First-principles data

compound; symmetry; method; average Bader charge of Ba [e]; average Bader charge of Rh [e]; average Bader charge of Sn [e]
Ba4RhSn; C2/c, no. 15; r2SCAN; 0.92; -1.60; -2.08